NbW2Mo3S6Se6 (P-62m), +3% [0001] uniaxial strain, lateral dimensions fixed by rev-vdW-DF2 => E(ε) − E(0) 2.025 meV per atom, uniaxial stress σ (positive in tension) 1.246 GPa